Calculated properties

- low-density a-InGaZnO4 model with ρ = 5.24 g·cm⁻³, O atom (neighbours Ga at 1.91 Å (which has 4 O), Zn at 1.92 Å (4 O), Ga at 1.94 Å (4 O), Zn at 2.43 Å (4 O); 2.71 Å from the defect) at an O vacancy (charge +2; the missing O was bonded to 2 In and 2 Zn; nearest metals In at 2.0 Å, Zn at 2.2 Å, Zn at 2.3 Å, Ga at 3.4 Å and Ga at 3.8 Å): HSE06 ΔSCF on r2SCAN geometries (remark: not checked against measurements; a learned potential made the glass; includes a lasting rearrangement of the glass; without the cell's charged background, about 0.2 eV higher per unit of positive charge) O 1s binding energy relative to the average for oxygen in the defect-free film 0.84 eV